1. α-cristobalite SiO2(101) with 4.9 single silanols per nm², band of the O-H stretch of hydrogen-bonded OH bonded to Si (one mode per cell) at the reacting site before the step O-HfCl3* + MeNH2 → O-HfCl2(NHMe)* + HCl (earlier: HfCl4 binds at O-H and loses Cl as HCl), 1.6 nm² cell: r2SCAN+rVV10 (remark: not checked against measurements) IR intensity per cell with the field normal to the surface 110 km/mol
2. third transition state in the aqueous cleavage of the Si-O bond of Si(CF3)(OH)2-OSiH3 (a cluster model of a low-k film or a silane's monolayer) by water, 3 further explicit waters, in pure water, associative path; at this point: H transfer: ωB97M-V/SMD//B3LYP-D4 Wiberg bond index of the Si–O bond to the leaving group 0.43, intrinsic atomic orbital (IAO) charge on the Si center 1.74 e, partial charge on the leaving oxygen from intrinsic atomic orbital analysis -0.91 e
3. reaction SiHCl3* → SiHCl2* + Cl* on Si-terminated PtSi(011) (axes b < a < c) precovered with 3.8 CH3 per nm², periodic surface cell of 1.58 square nanometres: rev-vdW-DF2 (remark: this method missed its lab check on clean surfaces' barriers; the saddle is mainly another motion than the bond's breaking; the clean surface's value is doubtful; it binds differently on the clean surface) transition-state energy relative to that on the clean surface, both referenced to the gas phase -0.06 eV
4. polar orthorhombic (Pca21) Hf₀.₅Zr₀.₅O₂ with Sc on 12.5% of the cation sites and compensating vacancies on 3.12% of the O sites, ε = -2% (biaxial), (001) film, Hf₁₄Zr₁₄Sc₄O₆₂ SQS supercell, uniform P reversal, spacer and polar layers trading places: DFT (r2SCAN) (remark: the same calculation in r2SCAN+rVV10 missed its lab check; the polar phase is strongly distorted; real films switch at far lower fields) Ec,int from the path's maximum slope, forward direction 8.7 MV/cm, intrinsic switching field from the maximum slope of the energy path, backward 3.2 MV/cm
5. BP (F-43m) with Ge replacing 1.56% of the B atoms (6.7×10²⁰ cm⁻³), neutral dopants in a periodic supercell, undoped r2SCAN lattice parameters, without SOC: HSE06 on r2SCAN geometries (remark: not checked against measurements) impurity scattering potential for electrons (rms matrix element times cell volume) at q = 0.69 Å⁻¹ and 0.04 eV from the conduction band edge 10 eV Å³
6. monoclinic HfO₂ [#14], lutetium-on-hafnium substitution next to an yttrium-on-hafnium substitution, charge 0, atom: O with 1 O at 1.50 Å, 1 Hf at 2.20 Å, 1 Lu at 2.20 Å and 1 Y at 3.02 Å, 2.2 Å from the defect: r2SCAN ΔSCF (remark: such values missed their lab check) initial-state O 1s binding-energy shift with respect to the corresponding site in the pristine crystal 2.44 eV
7. TiSi [#62], vacancy-mediated aluminum diffusion, replacing silicon, paired with a silicon vacancy, with b < c < a: DFT (r2SCAN) (remark: not checked against measurements; activation energies built on it missed their lab check) activation energy for migration in the [100] direction 3.07 eV, upper limit on the migration energy for diffusion in all three dimensions 3.15 eV, highest transition-state energy among the impurity hops, referenced to the ground-state impurity–vacancy complex 3.07 eV
8. fully strained Al₀.₂₅Ga₀.₇₅N on (0001) GaN, Al atom (bonded to 3 N at 1.81 to 1.82 Å; 2.4 Å from the defect's centre; 0.8 Å into the Al0.25Ga0.75N from the interface at the N face (000-1) of GaN) at an N vacancy (charge +3; 1.6 Å into the Al0.25Ga0.75N from the interface at the N face (000-1) of GaN) in a stack: PBEsol ΔSCF on HSE06 geometries (remark: atoms' shifts narrowly missed their lab check; one small model of the interface; the alloy is an ordered stand-in; a final state kept from drawing electrons into an empty level; the frozen core made Al's shifts 12% off in test molecules) defect-induced shift in the Al 2p binding energy of the same atom 1.60 eV, contribution of initial-state effects to the aluminum 2p XPS shift compared with the same atom without the defect 1.70 eV, final-state component of the Al 2p CLS vs. the same atom in the defect-free cell -0.10 eV
9. amorphous In-Ga-Zn oxide (In:Ga:Zn = 1:4:1), 14 O atoms (those within 4 Å of the defect) at an O vacancy (charge +2; the missing O was bonded to 3 Ga; nearest metals Ga at 2.4 Å, Ga at 2.7 Å, Ga at 2.9 Å, Ga at 3.3 Å and Ga at 3.5 Å): DFT (r2SCAN) (remark: not checked against measurements; a learned potential made the glass; without the cell's charged background, about 0.2 eV higher per unit of positive charge) average initial-state O 1s BE shift vs. the same atoms in the defect-free cell 0.08 eV
10. reaction IrCl(CO)3* → IrCl(CO)2* + CO* on Si-terminated IrSi(011) (axes b < a < c) precovered with 3.8 N(CH3)2 per nm², periodic surface cell of 1.57 square nanometres: r2SCAN+rVV10//rev-vdW-DF2 (remark: the same calculation in rev-vdW-DF2 missed its lab check on clean surfaces' barriers; the saddle has no imaginary mode on a rigid slab; it binds differently on the clean surface; the top lies below the separated reactants or products) transition-state energy relative to that on the clean surface, both referenced to the gas phase 0.53 eV
11. 1 ML H(fcc)/Ru(0001), C atom (bonded to 3 H and C; one of 2 alike) of intact adsorbed SiH3(NEt2), 0.99 nm⁻² coverage: RPBE ΔSCF on r2SCAN+rVV10 geometries (remark: not checked against measurements; the hole is probably overscreened in this small cell) core-level C 1s binding-energy shift (relative to C bonded to 3 H and C in gaseous SiH3(NEt2), after adding the adsorbate-free surface's work function) -0.74 eV
12. CoSi [#198], freestanding 1.75 nm (100) film, 32 atomic layers, Co/Si termination on both surfaces, each cut 0.87 Å above the next Co/Si layer, ordered O adlayer on the top surface at 5.2 atoms/nm², T = 300 K, transport along the higher-conductance in-plane <100> direction: RPBE on rescaled r2SCAN geometries (remark: not checked against measurements) ballistic electrical conductance per unit transverse length 4.21 G₀/nm, area-normalized ballistic conductance 0.183 ×10¹⁵ S/m², per-area ballistic conductance ratio (G/A)/(G/A)_bulk 2.43, electrical conductivity normalized to the bulk value for the same constant relaxation time 1.97, relative contribution of the majority spin channel to the total ballistic conductance 57 %